* IrCo2Al2Ga (I4/mmm): HSE03 (remark: doubtful) ΔH_mix relative to IrCo2Al3 (P4/mmm) and IrCo2Ga3 (P4/mmm) 12.29 meV atom⁻¹